Relaxed structures from a DFT study of Sb substituting for Si at the coincidence interface of tetragonal MoSi2(110) with TiN(001)

They can include metastable forms and reference structures, such as a clean host or a free molecule. Learned potentials proposed many of the starting structures, and made any amorphous part.

A periodic cell (Mo36N48SbSi71Ti48), relaxed in r2SCAN with the first 42 atoms held:
204
Lattice="9.0347 0 0 -2.2909 11.755 0 0 0 22.8702" pbc="T T T"
N 0.234 2.967 19.016
N 0.354 5.9 19.038
N 3.402 5.889 19.049
N 6.381 5.885 19.012
N 0.542 8.801 19.038
N 3.549 8.817 19.012
N 6.528 8.812 19.049
N 0.661 11.735 19.016
Ti 1.741 4.432 19.087
Ti 7.868 4.49 19.138
Ti 1.939 7.335 19.089
Ti -1.043 7.367 19.089
Ti 2.062 10.212 19.138
Ti -0.845 10.27 19.087
N 3.169 2.986 19.243
N 6.285 2.974 19.232
Ti 4.832 4.366 19.161
Ti 5.098 10.336 19.161
N -2.274 11.716 19.243
N 3.646 11.728 19.232
Ti 4.453 1.367 19.298
Ti 7.768 1.58 19.298
Ti 4.965 7.351 19.362
Ti 1.593 1.473 19.489
Mo 2.753 3.388 21.63
Mo -1.858 11.313 21.63
Si 2.808 0.728 21.701
Si 0.378 2.219 21.701
Mo 7.155 3.436 21.716
Si 0.463 4.779 21.66
Si 2.681 6.054 21.713
Si 7.207 6.079 21.724
Si 2.723 8.623 21.724
Si 7.25 8.648 21.713
Si 0.433 9.923 21.66
Mo 2.775 11.266 21.716
Si 7.232 0.849 21.844
Si 4.989 2.098 21.844
Si 4.942 4.861 21.774
Si 4.988 9.841 21.774
Mo 0.448 7.351 21.876
Mo 4.965 7.351 21.97
Si 1.569 0.192 1.057
Si 6.092 0.172 1.116
Mo 3.825 1.488 1.089
Mo 8.369 1.517 1.088
Si 1.592 2.813 1.06
Si 6.103 2.832 1.117
Si -0.704 4.124 1.068
Si 3.803 4.101 1.068
Mo 1.564 5.39 1.121
Si -0.688 6.728 1.114
Si 1.558 8.032 1.113
Mo -0.694 9.369 1.118
Mo 3.817 9.368 1.149
Si 1.575 10.633 1.069
Si 6.103 10.657 1.066
Mo 6.089 5.39 1.151
Si 3.806 6.729 1.16
Si 6.1 8.031 1.159
Si 2.707 0.876 3.363
Si 7.232 0.885 3.359
Si 0.433 2.179 3.362
Si 4.939 2.17 3.365
Mo 2.693 3.475 3.356
Mo 7.216 3.473 3.363
Si 0.439 4.795 3.356
Si 4.953 4.797 3.364
Si 2.668 6.088 3.372
Si 7.192 6.095 3.373
Mo 0.424 7.406 3.375
Mo 4.943 7.406 3.386
Si 2.691 8.716 3.372
Si 7.217 8.725 3.375
Si 0.408 10.015 3.359
Si 4.931 10.012 3.36
Mo -1.844 11.336 3.352
Mo 2.666 11.334 3.361
Si 1.556 0.244 5.617
Si 6.071 0.238 5.607
Mo 8.342 1.545 5.62
Mo 3.812 1.554 5.622
Si 1.566 2.864 5.617
Si 6.077 2.865 5.613
Si -0.719 4.162 5.605
Si 3.793 4.155 5.621
Mo 1.547 5.465 5.621
Mo 6.068 5.465 5.616
Si -0.704 6.787 5.625
Si 3.816 6.784 5.628
Si 1.527 8.08 5.627
Si 6.054 8.079 5.635
Mo -0.726 9.408 5.626
Mo 3.797 9.398 5.613
Si 1.542 10.699 5.61
Si 6.069 10.706 5.607
Mo 7.193 3.504 7.847
Si 4.92 10.046 7.844
Mo 2.64 11.387 7.849
Si 2.706 0.927 7.919
Si 7.214 0.936 7.871
Si 0.386 2.22 7.872
Si 4.911 2.209 7.885
Mo 2.681 3.516 7.882
Si 0.412 4.857 7.864
Si 4.924 4.862 7.859
Si 2.655 6.162 7.889
Si 7.178 6.151 7.884
Mo 0.389 7.49 7.854
Mo 4.928 7.464 7.861
Si 2.663 8.762 7.879
Si 7.198 8.769 7.938
Si 0.38 10.061 7.895
Mo -1.852 11.39 7.905
Si 6.088 0.202 9.991
Si 6.036 2.959 10.018
Mo 6.035 5.501 10.004
Mo 1.479 5.591 9.989
Mo 3.797 9.442 9.989
Si 1.518 0.263 10.142
Si -0.817 4.326 10.074
Si 3.821 4.292 10.126
Si 1.598 10.663 10.082
Si 6.021 10.711 10.072
Mo 3.927 1.505 10.215
Mo 8.21 1.558 10.229
Si -0.715 6.849 10.213
Si 3.743 6.923 10.164
Si 1.505 8.127 10.166
Si 6.05 8.061 10.167
Mo -0.734 9.492 10.222
Sb 1.553 2.932 10.383
Ti 3.431 5.767 12.443
Ti 0.622 11.666 12.446
Ti -2.216 11.717 12.543
N 4.56 1.413 12.621
N 7.672 1.464 12.626
Ti 6.303 2.99 12.627
Ti 3.615 11.622 12.644
Ti 3.519 8.655 12.699
Ti 6.55 8.813 12.733
N -0.875 10.153 12.67
Ti 0.195 2.889 12.825
Ti 3.184 2.893 12.826
N 7.841 4.375 12.825
Ti 0.431 5.826 12.799
Ti 6.447 5.901 12.759
N -1.055 7.275 12.826
N 2.006 7.28 12.827
Ti 0.555 8.741 12.817
N 2.099 10.223 12.81
N 5.167 10.273 12.807
N 1.602 1.397 12.896
N 4.795 4.321 12.894
N 1.82 4.39 12.914
N 4.973 7.3 12.875
Ti 4.623 1.428 14.848
Ti 7.603 1.407 14.833
N 0.547 8.784 14.845
N 3.556 8.795 14.841
N 6.561 8.795 14.84
Ti 2.15 10.283 14.845
Ti 5.128 10.268 14.85
N 0.717 11.718 14.848
N 3.727 11.728 14.837
N 6.74 11.721 14.846
Ti 1.597 1.406 14.874
N 0.191 2.892 14.878
N 3.203 2.892 14.906
N 6.213 2.889 14.859
Ti 1.818 4.397 14.92
Ti 4.807 4.376 14.893
Ti 7.791 4.363 14.908
N 0.376 5.845 14.866
N 3.395 5.837 14.893
N 6.39 5.84 14.856
Ti -1.053 7.313 14.899
Ti 1.993 7.304 14.904
Ti 4.97 7.302 14.857
Ti -0.887 10.267 14.896
Ti 3.016 0.023 17.019
Ti 6.011 0 17.029
Ti 9.031 0.002 17.039
N 1.594 1.449 17.04
Ti 0.168 2.884 16.999
Ti 3.196 2.906 17.026
N 1.798 4.393 17.043
N 7.805 4.386 17.043
Ti 0.373 5.865 16.973
Ti 3.429 5.887 17.046
Ti 6.377 5.872 17.005
N -1.054 7.344 17.013
N 1.967 7.331 17.017
N 4.968 7.338 17.022
Ti 0.54 8.813 16.954
Ti 3.569 8.792 17.007
Ti 6.52 8.791 17.006
N -0.888 10.277 17.001
N 2.128 10.28 17.021
N 5.143 10.292 17.04
N 7.617 1.446 17.058
N 4.609 1.457 17.067
Ti 6.214 2.896 17.073
N 4.801 4.376 17.063

A periodic cell (Mo36N48SbSi71Ti48), relaxed in r2SCAN with the first 42 atoms held:
204
Lattice="9.0347 0 0 -2.2909 11.755 0 0 0 22.8702" pbc="T T T"
N 0.234 2.967 19.016
N 0.354 5.9 19.038
N 3.402 5.889 19.049
N 6.381 5.885 19.012
N 0.542 8.801 19.038
N 3.549 8.817 19.012
N 6.528 8.812 19.049
N 0.661 11.735 19.016
Ti 1.741 4.432 19.087
Ti 7.868 4.49 19.138
Ti 1.939 7.335 19.089
Ti -1.043 7.367 19.089
Ti 2.062 10.212 19.138
Ti -0.845 10.27 19.087
N 3.169 2.986 19.243
N 6.285 2.974 19.232
Ti 4.832 4.366 19.161
Ti 5.098 10.336 19.161
N -2.274 11.716 19.243
N 3.646 11.728 19.232
Ti 4.453 1.367 19.298
Ti 7.768 1.58 19.298
Ti 4.965 7.351 19.362
Ti 1.593 1.473 19.489
Mo 2.753 3.388 21.63
Mo -1.858 11.313 21.63
Si 2.808 0.728 21.701
Si 0.378 2.219 21.701
Mo 7.155 3.436 21.716
Si 0.463 4.779 21.66
Si 2.681 6.054 21.713
Si 7.207 6.079 21.724
Si 2.723 8.623 21.724
Si 7.25 8.648 21.713
Si 0.433 9.923 21.66
Mo 2.775 11.266 21.716
Si 7.232 0.849 21.844
Si 4.989 2.098 21.844
Si 4.942 4.861 21.774
Si 4.988 9.841 21.774
Mo 0.448 7.351 21.876
Mo 4.965 7.351 21.97
Si 1.574 0.184 1.057
Si 6.098 0.165 1.117
Mo 3.831 1.48 1.088
Mo 8.374 1.509 1.088
Si 1.597 2.804 1.06
Si 6.109 2.824 1.117
Si -0.698 4.116 1.07
Si 3.809 4.093 1.069
Mo 1.57 5.382 1.12
Si -0.683 6.719 1.115
Si 1.564 8.023 1.113
Mo -0.689 9.361 1.117
Mo 3.822 9.36 1.148
Si 1.58 10.625 1.069
Si 6.107 10.649 1.066
Mo 6.095 5.382 1.151
Si 3.811 6.721 1.16
Si 6.105 8.023 1.158
Si 2.716 0.86 3.359
Si 7.244 0.87 3.364
Si 0.442 2.164 3.363
Si 4.951 2.155 3.364
Mo 2.703 3.459 3.355
Mo 7.227 3.458 3.363
Si 0.45 4.779 3.359
Si 4.963 4.782 3.363
Si 2.678 6.071 3.373
Si 7.202 6.078 3.373
Mo 0.436 7.389 3.373
Mo 4.953 7.39 3.385
Si 2.702 8.701 3.372
Si 7.227 8.708 3.373
Si 0.419 9.999 3.357
Si 4.941 9.997 3.36
Mo -1.835 11.319 3.351
Mo 2.676 11.32 3.359
Si 1.568 0.22 5.611
Si 6.088 0.215 5.608
Mo 3.824 1.53 5.616
Mo 8.357 1.527 5.622
Si 1.577 2.838 5.623
Si 6.098 2.845 5.614
Si -0.701 4.138 5.613
Si 3.806 4.132 5.617
Mo 1.563 5.441 5.624
Mo 6.084 5.44 5.614
Si -0.685 6.764 5.622
Si 3.829 6.762 5.631
Si 1.544 8.056 5.625
Si 6.067 8.057 5.632
Mo -0.707 9.378 5.622
Mo 3.808 9.379 5.609
Si 1.557 10.674 5.608
Si 6.085 10.684 5.61
Si 4.913 2.17 7.843
Mo 4.938 7.444 7.844
Si 4.938 10.015 7.841
Si 2.711 0.879 7.901
Si 7.244 0.907 7.873
Si 0.425 2.199 7.925
Mo 2.687 3.475 7.897
Mo 7.222 3.485 7.851
Si 0.442 4.821 7.877
Si 4.936 4.839 7.852
Si 2.67 6.121 7.907
Si 7.21 6.139 7.86
Mo 0.421 7.449 7.864
Si 2.681 8.724 7.879
Si 7.218 8.743 7.933
Si 0.398 10.028 7.892
Mo -1.832 11.351 7.886
Mo 2.661 11.355 7.851
Si 6.126 0.113 10.007
Mo 6.071 5.569 9.951
Mo 3.806 9.386 9.991
Si 1.535 0.305 10.142
Si -0.689 4.327 10.095
Si 3.724 4.282 10.124
Mo 1.509 5.482 10.059
Si 1.603 10.617 10.072
Si 6.055 10.678 10.054
Mo 3.844 1.435 10.191
Mo 8.343 1.496 10.18
Si 1.637 2.817 10.189
Si -0.695 6.84 10.204
Si 3.791 6.861 10.183
Si 1.528 8.063 10.18
Si 6.067 8.066 10.174
Mo -0.712 9.472 10.211
Sb 6.042 2.954 10.254
Ti 0.266 3 12.415
Ti 0.621 11.673 12.446
Ti 0.056 0.009 12.603
N 4.543 1.4 12.638
N 7.7 1.486 12.639
Ti 3.409 5.782 12.626
Ti 6.423 5.891 12.617
Ti 3.58 11.6 12.645
Ti 3.148 2.898 12.701
Ti 3.51 8.668 12.674
Ti 6.551 8.823 12.742
N -0.887 10.168 12.668
N 1.587 1.452 12.85
Ti 0.389 5.858 12.822
N -1.081 7.281 12.825
N 1.982 7.302 12.83
Ti 0.563 8.769 12.814
N 2.086 10.221 12.805
N 5.157 10.29 12.813
Ti 6.329 2.944 12.922
N 4.821 4.33 12.883
N 1.796 4.41 12.871
N 7.826 4.381 12.875
N 4.978 7.305 12.883
Ti 1.581 1.445 14.823
Ti 4.974 7.318 14.847
N 0.532 8.791 14.849
N 3.554 8.801 14.839
N 6.559 8.809 14.841
Ti 5.116 10.274 14.849
N 0.702 11.731 14.834
N 3.728 11.747 14.847
N 6.746 11.733 14.833
Ti 4.574 1.413 14.852
Ti 7.647 1.435 14.877
N 0.192 2.911 14.883
N 3.199 2.904 14.867
N 6.204 2.896 14.938
Ti 1.784 4.371 14.908
Ti 4.812 4.399 14.897
Ti 7.821 4.383 14.905
N 3.381 5.84 14.865
N 6.383 5.843 14.869
N 0.375 5.863 14.866
Ti -1.088 7.303 14.896
Ti 1.984 7.321 14.899
Ti -0.876 10.293 14.883
Ti 2.15 10.286 14.855
Ti 3.01 0.026 17.017
Ti 6.008 0.003 17.033
Ti 9.031 0.009 17.017
N 1.595 1.457 17.023
Ti 0.178 2.883 17.034
Ti 3.185 2.907 17.032
Ti 6.213 2.901 17.019
N 1.792 4.393 17.033
N 7.809 4.391 17.045
Ti 0.369 5.865 16.966
Ti 3.422 5.891 17.033
Ti 6.369 5.884 17.027
N -1.059 7.349 17.012
N 1.963 7.335 17.014
N 4.967 7.341 17.017
Ti 0.538 8.816 16.956
Ti 3.565 8.8 17.013
Ti 6.518 8.798 17.004
N -0.889 10.281 16.996
N 2.124 10.284 17.019
N 5.139 10.296 17.043
N 7.622 1.449 17.077
N 4.6 1.459 17.069
N 4.792 4.38 17.069

A periodic cell (Mo36N48SbSi71Ti48), relaxed in r2SCAN with the first 42 atoms held:
204
Lattice="9.0347 0 0 -2.2909 11.755 0 0 0 22.8702" pbc="T T T"
N 0.234 2.967 19.016
N 0.354 5.9 19.038
N 3.402 5.889 19.049
N 6.381 5.885 19.012
N 0.542 8.801 19.038
N 3.549 8.817 19.012
N 6.528 8.812 19.049
N 0.661 11.735 19.016
Ti 1.741 4.432 19.087
Ti 7.868 4.49 19.138
Ti 1.939 7.335 19.089
Ti -1.043 7.367 19.089
Ti 2.062 10.212 19.138
Ti -0.845 10.27 19.087
N 3.169 2.986 19.243
N 6.285 2.974 19.232
Ti 4.832 4.366 19.161
Ti 5.098 10.336 19.161
N -2.274 11.716 19.243
N 3.646 11.728 19.232
Ti 4.453 1.367 19.298
Ti 7.768 1.58 19.298
Ti 4.965 7.351 19.362
Ti 1.593 1.473 19.489
Mo 2.753 3.388 21.63
Mo -1.858 11.313 21.63
Si 2.808 0.728 21.701
Si 0.378 2.219 21.701
Mo 7.155 3.436 21.716
Si 0.463 4.779 21.66
Si 2.681 6.054 21.713
Si 7.207 6.079 21.724
Si 2.723 8.623 21.724
Si 7.25 8.648 21.713
Si 0.433 9.923 21.66
Mo 2.775 11.266 21.716
Si 7.232 0.849 21.844
Si 4.989 2.098 21.844
Si 4.942 4.861 21.774
Si 4.988 9.841 21.774
Mo 0.448 7.351 21.876
Mo 4.965 7.351 21.97
Si 1.57 0.177 1.059
Si 6.094 0.158 1.119
Mo 3.827 1.475 1.092
Mo 8.37 1.502 1.092
Si 1.591 2.797 1.051
Si 6.106 2.818 1.117
Si -0.703 4.111 1.069
Si 3.804 4.088 1.066
Mo 1.566 5.377 1.126
Si -0.684 6.716 1.113
Si 1.56 8.019 1.115
Mo -0.691 9.355 1.125
Si 1.577 10.62 1.071
Si 6.104 10.644 1.068
Mo 6.091 5.378 1.154
Si 3.808 6.718 1.16
Si 6.101 8.018 1.161
Mo 3.819 9.354 1.156
Si 2.708 0.847 3.365
Si 7.238 0.859 3.368
Si 4.944 2.139 3.364
Si 0.432 2.151 3.367
Mo 2.688 3.445 3.351
Mo 7.22 3.448 3.37
Si 0.441 4.77 3.361
Si 4.963 4.776 3.351
Si 2.667 6.065 3.375
Si 7.202 6.074 3.369
Mo 0.43 7.38 3.386
Mo 4.946 7.382 3.395
Si 2.696 8.693 3.38
Si 7.22 8.701 3.382
Si 0.41 9.989 3.366
Si 4.934 9.987 3.368
Mo -1.841 11.308 3.362
Mo 2.669 11.309 3.372
Si 3.76 4.094 5.524
Si 1.558 0.204 5.624
Si 6.078 0.197 5.615
Mo 3.815 1.517 5.632
Mo 8.346 1.508 5.631
Si 1.557 2.816 5.639
Si 6.094 2.818 5.615
Si -0.709 4.123 5.619
Mo 1.553 5.426 5.645
Mo 6.093 5.438 5.597
Si -0.698 6.753 5.637
Si 3.814 6.764 5.635
Si 1.526 8.046 5.641
Si 6.059 8.048 5.648
Mo -0.72 9.367 5.644
Mo 3.8 9.36 5.632
Si 1.546 10.659 5.62
Si 6.075 10.67 5.623
Si 2.696 0.86 7.926
Si 7.239 0.881 7.887
Si 4.924 2.066 7.9
Si 0.408 2.169 7.938
Mo 2.627 3.419 7.928
Mo 7.23 3.439 7.878
Si 0.42 4.783 7.912
Sb 4.883 4.788 7.889
Si 7.238 6.14 7.949
Si 2.56 6.165 7.941
Mo 0.39 7.437 7.893
Mo 4.935 7.455 7.897
Si 2.666 8.727 7.906
Si 0.382 10.015 7.919
Si 4.927 10.014 7.869
Mo -1.846 11.345 7.916
Mo 2.649 11.329 7.866
Si 7.198 8.743 7.969
Si 6.099 0.16 10.023
Si 6.035 2.887 10.043
Mo 3.798 9.395 10.013
Si -0.757 4.204 10.147
Mo 6.079 5.445 10.096
Mo 1.481 5.45 10.082
Si 1.596 10.616 10.102
Si 6.036 10.679 10.098
Si 1.514 0.306 10.173
Mo 3.884 1.473 10.204
Mo 8.258 1.544 10.238
Si 1.581 2.803 10.204
Si 3.746 6.868 10.204
Si 6.069 8.019 10.219
Si 1.504 8.054 10.216
Mo -0.722 9.46 10.227
Si 3.724 4.112 10.302
Si -0.701 6.781 10.271
Ti 0.618 11.674 12.442
Ti 0.29 2.997 12.495
Ti 3.436 5.775 12.51
Ti 0.069 0.004 12.601
N 4.534 1.398 12.614
N 7.713 1.514 12.606
Ti 6.389 3.055 12.635
Ti 3.158 2.894 12.727
Ti 3.517 8.666 12.716
Ti 6.551 8.848 12.736
N -0.879 10.177 12.686
Ti 3.572 11.611 12.653
N 7.876 4.428 12.822
Ti 0.418 5.87 12.832
Ti 6.454 5.964 12.751
N -1.051 7.317 12.845
N 2.003 7.306 12.841
Ti 0.557 8.774 12.835
N 2.089 10.231 12.807
N 5.16 10.302 12.813
N 1.604 1.448 12.854
N 4.826 4.339 12.88
N 1.817 4.425 12.886
N 4.976 7.322 12.893
N 6.023 0.002 14.832
Ti 4.617 1.45 14.824
Ti 7.628 1.45 14.811
Ti 1.592 1.451 14.828
N 6.22 2.907 14.85
N 3.559 8.814 14.847
N 6.562 8.819 14.849
N -2.288 11.748 14.828
N 0.712 11.743 14.842
N 0.199 2.919 14.854
N 3.208 2.913 14.87
Ti 1.811 4.398 14.907
Ti 4.816 4.386 14.863
Ti 7.806 4.366 14.883
N 3.396 5.847 14.88
N 0.381 5.866 14.876
N 6.398 5.854 14.863
Ti -1.056 7.333 14.911
Ti 1.996 7.323 14.913
Ti 4.973 7.327 14.868
N 0.546 8.803 14.861
Ti -0.882 10.294 14.895
Ti 2.151 10.298 14.858
Ti 5.126 10.294 14.852
Ti -0.001 0.016 17.015
Ti 3.018 0.036 17.017
Ti 6.017 0.018 17.018
N 1.597 1.463 17.018
N 7.624 1.459 17.047
Ti 0.173 2.888 17.022
Ti 3.198 2.913 17.017
Ti 6.216 2.906 17.048
N 1.797 4.395 17.033
N 7.812 4.392 17.032
Ti 0.375 5.87 16.97
Ti 3.43 5.888 17.043
Ti 6.374 5.882 17.01
N 1.968 7.338 17.018
N 4.97 7.343 17.026
N -1.055 7.351 17.016
Ti 0.538 8.822 16.957
Ti 3.568 8.8 17.007
Ti 6.522 8.803 17.01
N -0.886 10.288 17.002
N 2.128 10.292 17.022
N 5.143 10.303 17.042
N 4.609 1.467 17.057
N 4.802 4.383 17.055

A slab (Mo36N48SbSi71Ti48), relaxed in r2SCAN with the first 42 atoms held:
204
Lattice="9.0347 0 0 -2.2909 11.755 0 0 0 33.37" pbc="T T F"
N 0.235 2.967 12.846
N 6.382 5.885 12.843
N 3.549 8.816 12.843
N 0.661 11.734 12.846
Ti 1.741 4.432 12.917
N 0.354 5.9 12.868
N 3.402 5.889 12.88
Ti 1.939 7.334 12.92
Ti -1.043 7.367 12.92
N 0.542 8.801 12.868
N 6.528 8.812 12.88
Ti -0.845 10.269 12.917
Ti 4.832 4.366 12.992
Ti 7.868 4.489 12.969
Ti 2.062 10.212 12.969
Ti 5.098 10.335 12.992
Ti 4.453 1.366 13.128
Ti 7.769 1.58 13.128
N 3.169 2.985 13.073
N 6.285 2.974 13.062
N -2.274 11.716 13.073
N 3.646 11.727 13.062
Ti 4.965 7.35 13.192
Ti 1.593 1.473 13.319
Si 2.808 0.728 15.532
Si 0.379 2.218 15.532
Mo 2.753 3.388 15.46
Mo 7.155 3.435 15.546
Si 0.463 4.778 15.491
Si 2.681 6.053 15.543
Si 7.25 8.648 15.543
Si 0.433 9.923 15.491
Mo -1.858 11.313 15.46
Mo 2.775 11.266 15.546
Si 4.943 4.86 15.604
Si 7.207 6.079 15.554
Si 2.724 8.622 15.554
Si 4.988 9.841 15.604
Si 7.232 0.849 15.675
Si 4.99 2.097 15.675
Mo 0.448 7.35 15.706
Mo 4.965 7.35 15.801
N 1.593 1.473 6.526
N 1.776 4.408 6.538
N 4.787 4.405 6.546
N 7.796 4.406 6.53
N -1.058 7.35 6.527
N 1.954 7.352 6.527
N 4.965 7.351 6.494
N -0.88 10.293 6.538
N 2.135 10.295 6.53
N 5.143 10.296 6.546
N 4.609 1.474 6.563
N 7.612 1.472 6.563
Ti 3.01 0.012 6.715
Ti 6.024 0.009 6.737
Ti 9.03 0.007 6.733
Ti 0.177 2.934 6.715
Ti 3.191 2.939 6.733
Ti 6.198 2.937 6.737
Ti 0.357 5.873 6.689
Ti 3.376 5.879 6.695
Ti 6.377 5.875 6.691
Ti 0.539 8.829 6.689
Ti 3.553 8.826 6.691
Ti 6.555 8.822 6.695
N -0.002 0.009 8.731
N 3.007 0.005 8.704
N 6.019 0.007 8.74
Ti 1.593 1.473 8.709
N 0.18 2.941 8.704
N 3.189 2.937 8.731
N 6.203 2.939 8.74
Ti 1.784 4.413 8.734
Ti 4.787 4.409 8.745
Ti 7.793 4.406 8.713
N 0.358 5.878 8.665
N 3.377 5.88 8.685
N 6.379 5.879 8.68
Ti 1.952 7.344 8.714
Ti -1.057 7.357 8.714
Ti 4.965 7.351 8.668
N 0.539 8.823 8.665
N 3.552 8.822 8.68
N 6.554 8.822 8.685
Ti -0.888 10.288 8.734
Ti 2.138 10.296 8.713
Ti 5.143 10.293 8.745
Ti 4.612 1.475 8.763
Ti 7.61 1.471 8.762
Ti 0.01 0.03 10.844
Ti 3.003 0.033 10.815
Ti 0.184 2.913 10.815
Ti 3.177 2.916 10.845
Ti 0.354 5.874 10.782
Ti 3.424 5.91 10.821
Ti 6.372 5.891 10.813
N 1.954 7.344 10.836
N -1.058 7.357 10.836
N 4.965 7.351 10.835
Ti 0.542 8.828 10.782
Ti 3.558 8.81 10.813
Ti 6.507 8.792 10.821
Ti 5.998 0.01 10.877
N 1.593 1.473 10.877
N 4.605 1.479 10.937
N 7.617 1.467 10.937
Ti 6.224 2.936 10.877
N 1.788 4.415 10.852
N 4.79 4.394 10.89
N 7.802 4.41 10.863
N -0.892 10.287 10.852
N 2.129 10.292 10.863
N 5.14 10.307 10.889
Si 6.106 0.144 17.831
Si 1.581 0.163 17.772
Mo 3.839 1.459 17.795
Mo 8.381 1.486 17.795
Si 1.604 2.782 17.77
Si 6.114 2.801 17.83
Si -0.691 4.095 17.781
Si 3.816 4.074 17.78
Mo 1.576 5.361 17.826
Si -0.676 6.699 17.826
Si 1.571 8.002 17.827
Mo -0.682 9.339 17.827
Si 1.586 10.605 17.782
Si 6.113 10.627 17.781
Mo 6.102 5.362 17.857
Si 3.817 6.7 17.872
Si 6.111 8.001 17.873
Mo 3.828 9.338 17.858
Si 2.728 0.82 20.084
Si 7.253 0.827 20.085
Si 0.455 2.124 20.083
Si 4.966 2.116 20.084
Mo 2.716 3.422 20.067
Mo 7.239 3.421 20.075
Si 0.46 4.74 20.078
Si 4.976 4.743 20.085
Si 2.693 6.034 20.097
Si 7.216 6.04 20.099
Mo 0.446 7.351 20.088
Mo 4.964 7.35 20.098
Si 2.714 8.661 20.099
Si 7.236 8.667 20.096
Si 0.431 9.96 20.084
Si 4.953 9.959 20.088
Mo -1.823 11.278 20.069
Mo 2.689 11.279 20.077
Si 1.587 0.16 22.346
Si 6.106 0.16 22.346
Mo 3.849 1.473 22.333
Mo 8.369 1.471 22.334
Si 1.595 2.782 22.341
Si 6.112 2.784 22.345
Si -0.684 4.082 22.346
Si 3.836 4.079 22.342
Mo 1.578 5.386 22.334
Mo 6.103 5.382 22.336
Mo -0.693 9.309 22.349
Mo 3.828 9.321 22.338
Si -0.677 6.699 22.363
Si 3.848 6.704 22.376
Si 1.566 8.001 22.354
Si 6.082 8 22.353
Si 1.575 10.619 22.352
Si 6.09 10.618 22.357
Si 2.737 0.822 24.628
Si 7.254 0.826 24.623
Si 0.448 2.12 24.62
Si 4.962 2.115 24.624
Mo 2.716 3.42 24.579
Mo 7.236 3.428 24.577
Si 0.47 4.749 24.622
Si 4.994 4.747 24.634
Si 2.694 6.032 24.616
Mo 0.452 7.343 24.587
Mo 4.931 7.332 24.551
Si 2.714 8.671 24.643
Si 0.414 9.947 24.632
Mo -1.825 11.284 24.588
Mo 2.69 11.276 24.58
Si 7.191 6.059 24.662
Si 7.217 8.656 24.668
Si 4.945 9.927 24.665
Si 6.101 0.167 26.845
Mo 3.857 1.454 26.782
Mo 8.362 1.5 26.77
Si 6.128 2.814 26.841
Si -0.678 4.083 26.832
Si 3.827 4.054 26.837
Mo 1.609 5.379 26.781
Mo 6.116 5.378 26.813
Si 3.899 6.735 26.818
Mo -0.697 9.306 26.803
Mo 3.808 9.337 26.817
Si 1.57 10.59 26.829
Si 1.556 0.167 26.865
Si 1.619 2.794 26.853
Si -0.629 6.715 26.865
Si 1.55 7.976 26.865
Si 6.113 10.65 26.863
Sb 5.988 7.959 28.239
